DFT results

akimotoite (magnesium metasilicate), (01-12) surface plane, terminated by O over O and Mg, from the bulk band edges
functional: r2SCAN
electron affinity χ: 0.07 eV

triclinic AgTiF6 (space group P-1), (01-1) surface plane, terminated by F over 2 F, from the bulk band edges
functional: HSE06
electron affinity χ: 7.32 eV

orthorhombic GdTi2O5 (space group Pbam), (101) surface plane, terminated by Ti over GdO2, pattern: 1 of 2 that end so, from the bulk band edges
functional: r2SCAN+U
electron affinity χ: 2.37 eV

Sr2MgN2 (space group Ibam), (010) surface, ending in Sr over N, from the bulk band edges
functional: HSE06
electron affinity χ: 0.41 eV

K3SbSe3 (space group P213), (110) surface, ending in Se over K, from the bulk band edges
functional: r2SCAN+rVV10
electron affinity χ: 2.51 eV

CaZn2(PO4)2 (space group P-1), (001) surface, ending in O over Zn, from the bulk band edges
functional: HSE06
electron affinity χ: 3.14 eV

cubic Mg6GeO8 (space group Fm-3m), (100) surface plane, terminated by O over Mg4O2, from the bulk band edges
functional: HSE06
electron affinity χ: 0.51 eV

Cd4TeSe3 (space group Pmm2), (100) surface, ending in Cd2TeSe over Cd2Se2, from the bulk band edges
functional: r2SCAN+rVV10
electron affinity χ: 4.89 eV